First-principles data

## wurtzite GaN containing 33.3 at.% lutetium relative to total cations, stress-free, one quasi-random Ga32Lu16N48 cell
GGA-PBEsol results
remark: not checked against measurements
a-axis lattice constant: 3.359 Å
lattice parameter c: 5.266 Å